Q: What does r2SCAN with HSE06's shift give for a-In–Ge–P–Se (20 at.% In, 21 at.% Ge, 12 at.% P and 47 at.% Se) (remark: a learned potential made the glass)?
A: The refractive index at 1550 nm is 3.319.

Task: estimate the r2SCAN+rVV10 result for a-BYPOx (B:Y:P = 68:17:15) (remark: a learned potential made the glass).
Answer: mean Born charge (B) 2.32 e, mean Born charge (O) -1.66 e, mean Born charge (P) 3.59 e and mean Born charge (Y) 3.66 e

Task: estimate the hybrid DFT (HSE06) result for interstitial Au in amorphous ZrO2 (mean over sites) (remark: this method failed its lab check; a learned potential made the glass).
Answer: transition level above valence band (+3/+2) 1.81 eV, transition level below conduction band (+3/+2) 3.39 eV, transition level above valence band (+2/+1) 1.25 eV, transition level below conduction band (+2/+1) 3.95 eV, transition level above valence band (+1/0) 3.95 eV and transition level below conduction band (+1/0) 1.26 eV

Task: estimate the DFT (r2SCAN) result for amorphous Ni59Al22Nb12W7 (remark: a learned potential made the glass; some cells are partly ordered).
Answer: Kubo-Greenwood resistivity at 300 K 158 μΩ cm